Calculations on hexagonal intermetallic Y₃Ni₂PtIn₃ [#189] with r2SCAN yield a number of electrons in occupied 5s states per In atom of 1.2, an indium 5s band centre (filled states only, Fermi level at zero) of -5.92 eV, a number of electrons in occupied 5p states per In atom of 2.3 and an indium 5p band centre (filled states only, Fermi level at zero) of -2.48 eV. With r2SCAN+rVV10, we obtain for monoclinic Rb₅Cr₂S₆ (rubidium chromium sulfide) [#15] a number of electrons in occupied 4p states per Rb atom of 6.0, a band center ε_4p − E_VBM of occupied Rb states of -11.44 eV, a number of electrons in occupied 3d states per Cr atom of 4.8, a band center ε_3d − E_VBM of occupied Cr states of -2.88 eV, a number of electrons in occupied 3p states per S atom of 5.0 and a band center ε_3p − E_VBM of occupied S states of -2.81 eV. Calculations on orthorhombic intermetallic Sc₂MgZr₄ [#65] with r2SCAN yield a number of electrons in occupied 3d states per Sc atom of 1.8, a scandium 3d band centre (filled states only, Fermi level at zero) of -0.86 eV, a number of electrons in occupied 4d states per Zr atom of 3.2 and a zirconium 4d band centre (filled states only, Fermi level at zero) of -1.34 eV. With r2SCAN, we obtain for tetragonal La₂Pd₄AlSi₃ (lanthanum palladium aluminum silicide) [#115] a number of electrons in occupied 5d states per La atom of 2.2, a lanthanum 5d band centre (filled states only, Fermi level at zero) of -2.50 eV, a number of electrons in occupied 4f states per La atom of 0.2, a lanthanum 4f band centre (filled states only, Fermi level at zero) of -2.10 eV, a number of electrons in occupied 4d states per Pd atom of 9.2 and a palladium 4d band centre (filled states only, Fermi level at zero) of -3.85 eV. With r2SCAN, we obtain for trigonal Cs₃Ac(AsO₄)₂ [#164] a number of electrons in occupied 4s states per As atom of 0.5, a band center ε_4s − E_VBM of occupied As states of -7.51 eV, a number of electrons in occupied 4p states per As atom of 1.2, a band center ε_4p − E_VBM of occupied As states of -3.90 eV, a number of electrons in occupied 2p states per O atom of 4.9 and a band center ε_2p − E_VBM of occupied O states of -1.65 eV. Calculations on tetragonal Ba₂CeMoO₆ (barium cerium molybdenum oxide) [#87] with r2SCAN+U yield a number of electrons in occupied 5p states per Ba atom of 5.9, a band center ε_5p − E_VBM of occupied Ba states of -12.19 eV, a number of electrons in occupied 5d states per Ce atom of 1.5, a band center ε_5d − E_VBM of occupied Ce states of -3.84 eV, a number of electrons in occupied 4f states per Ce atom of 0.9 and a band center ε_4f − E_VBM of occupied Ce states of -2.47 eV. With r2SCAN, we obtain for monoclinic Ca₆Ge₂O [#14] a number of electrons in occupied 4s states per Ge atom of 1.7, a band center ε_4s − E_VBM of occupied Ge states of -7.82 eV, a number of electrons in occupied 4p states per Ge atom of 4.5, a band center ε_4p − E_VBM of occupied Ge states of -1.53 eV, a number of electrons in occupied 2p states per O atom of 5.4 and a band center ε_2p − E_VBM of occupied O states of -5.03 eV. Calculations on hexagonal BaPbSi₃O₉ [#188] with r2SCAN yield a number of electrons in occupied 5p states per Ba atom of 5.9, a band center ε_5p − E_VBM of occupied Ba states of -10.19 eV, a number of electrons in occupied 6s states per Pb atom of 0.8, a band center ε_6s − E_VBM of occupied Pb states of -7.44 eV, a number of electrons in occupied 6p states per Pb atom of 0.9 and a band center ε_6p − E_VBM of occupied Pb states of -3.95 eV. With r2SCAN+U, we obtain for tetragonal CaLaFeO₄ (calcium lanthanum iron oxide) [#107] a number of electrons in occupied 2p states per O atom of 5.1 and a band center ε_2p − E_VBM of occupied O states of -2.55 eV. Calculations on Ca2LaMn2O7 [Cmcm] with r2SCAN+U yield a number of electrons in occupied 2p states per O atom of 5.1 and an oxygen 2p band centre (filled states only, Fermi level at zero) of -3.85 eV. Calculations on monoclinic CuIrS₂ (copper iridium sulfide) [#12] with r2SCAN yield a number of electrons in occupied 3d states per Cu atom of 9.7, a band center ε_3d − E_VBM of occupied Cu states of -2.44 eV, a number of electrons in occupied 5d states per Ir atom of 7.6, a band center ε_5d − E_VBM of occupied Ir states of -3.22 eV, a number of electrons in occupied 3p states per S atom of 4.5 and a band center ε_3p − E_VBM of occupied S states of -4.94 eV. With r2SCAN, we obtain for Ni2GeSe4 [Pnma] a number of electrons in occupied 3d states per Ni atom of 8.5, a band center ε_3d − E_VBM of occupied Ni states of -2.40 eV, a number of electrons in occupied 4s states per Ge atom of 1.3, a band center ε_4s − E_VBM of occupied Ge states of -9.94 eV, a number of electrons in occupied 4p states per Ge atom of 2.2 and a number of electrons in occupied 4p states per Se atom of 4.6. Calculations on triclinic C₁₁H₁₁Fe₂NO₇S₂ [#2] with r2SCAN+rVV10 yield a number of electrons in occupied 2p states per N atom of 3.5, a band center ε_2p − E_VBM of occupied N states of -4.27 eV, a number of electrons in occupied 1s states per H atom of 0.7, a band center ε_1s − E_VBM of occupied H states of -5.47 eV, a number of electrons in occupied 3d states per Fe atom of 6.9 and a band center ε_3d − E_VBM of occupied Fe states of -1.96 eV. Calculations on cubic Rb₂TlInF₆ (rubidium thallium indium fluoride) [#225] with r2SCAN yield a number of electrons in occupied 5s states per In atom of 0.4, a band center ε_5s − E_VBM of occupied In states of -5.87 eV, a number of electrons in occupied 5p states per In atom of 0.6, a band center ε_5p − E_VBM of occupied In states of -4.12 eV, a number of electrons in occupied 2p states per F atom of 5.6 and a band center ε_2p − E_VBM of occupied F states of -3.15 eV. Calculations on hexagonal intermetallic Sc₂CrGa₃ [#194] with r2SCAN yield a number of electrons in occupied 3d states per Sc atom of 1.8, a scandium 3d band centre (filled states only, Fermi level at zero) of -1.68 eV, a number of electrons in occupied 3d states per Cr atom of 5.0, a chromium 3d band centre (filled states only, Fermi level at zero) of -2.08 eV, a number of electrons in occupied 4s states per Ga atom of 1.1 and a gallium 4s band centre (filled states only, Fermi level at zero) of -6.88 eV. Calculations on monoclinic Ba₃La₂PuTe₆ (barium lanthanum plutonium telluride) [#12] with r2SCAN+rVV10 yield a number of electrons in occupied 5f states per Pu atom of 5.7, a plutonium 5f band centre (filled states only, Fermi level at zero) of -0.67 eV, a number of electrons in occupied 5s states per Te atom of 1.7, a tellurium 5s band centre (filled states only, Fermi level at zero) of -11.85 eV, a number of electrons in occupied 5p states per Te atom of 4.8 and a tellurium 5p band centre (filled states only, Fermi level at zero) of -3.57 eV.